DFT results

Crystal & Space group & Case & Functional & Remark & Result \\
\hline
K2Na2SSe & P4mm & point defect K_i^{0}, simulation box of 24 atoms & r²SCAN+D4 & - & calculated widest gap near the Fermi level 2.861 eV; calculated gap between filled and empty levels 0.000 eV \\
V2MoAu & P4/nmm & - & PET-OMat-S (machine-learned potential) & - & bulk modulus 177 GPa \\
LiVO2 & I41/amd & - & HSEsol & - & largest spin moment on one atom 1.599 μB \\
IrCo2NiGa4 (10-10) & R-3m & 4.7 Å thick & HSEsol & doubtful: it includes the strain energy of another functional's geometry & surface energy 1.72 J/m² \\
Ti2Mo2S7Te & P3m1 & point defect Zr_Ti (3-fold site), 1-in-8 replacement & PBEsol+DMFT & - & largest lasting moment of a d shell in the paramagnet 0.335 μB; largest instantaneous moment of a d shell 1.739 μB \\
SnCdBr2I2 & C2/m & - & HSE & - & calculated band gap 2.88 eV \\
GaAl2BN4 & I-4 & (100) surface, 4.2 Å film & r²SCAN+D3(BJ)-ATM & - & ionization potential 5.46 eV \\
MoSSe & Pnnm & freestanding sheet, 2 layers thick & HISS+SOC & - & calculated smallest direct gap 2.037 eV; hole mass (harmonic mean over directions) 1.256 m_e \\
La3Al4Ge2 & C2/m & point defect Sn_Ge, 1-in-6 replacement & HSE & - & substitution energy 0.32 eV \\
ordered InSe0.75S0.25 & R3m & point defect Sn_In (site 1 of 4), 1-in-16 replacement & r²SCAN+rVV10 & doubtful: the moment doesn't fit the electron count, so bands are partly filled on this k-mesh & net spin moment of the cell 0.678 μB; largest spin moment on one atom 0.097 μB \\
SrAu2Al2 & P4/nmm & point defect Al_Au^{0} (5-fold site), simulation box of 40 atoms & OFR2 & - & density of states within about 0.4 eV of the Fermi level 0.445 states/eV per atom \\
ZrCuGaGe & P4/nmm & point defect Cu_Zr^{0}, simulation box of 32 atoms & r²SCAN & - & density of states within about 0.4 eV of the Fermi level 0.448 states/eV per atom \\
La2ZnN2 & I4/mmm & point defect Ga_Zn, 1-in-5 replacement & r²SCAN & - & lattice constant a 3.765 Å; lattice constant c 12.77 Å; mean distance from the doped site to its 2 nearest neighbours 2.262 Å; change in volume per atom 0.100 % \\
CaPtP (110) & P213 & 8.7 Å thick & r²SCAN & - & work function 2.70 eV \\
TaRu5Si4 (110) & P4/mmm & 4.1 Å thick & SOGGA & - & work function 4.77 eV \\
TaPt3S4Se4 & P3m1 & point defect I_S (site 4 of 4), 1-in-12 replacement & PET-OMAD-S (machine-learned potential) & doubtful: it includes the strain energy of another functional's geometry & substitution energy 0.47 eV \\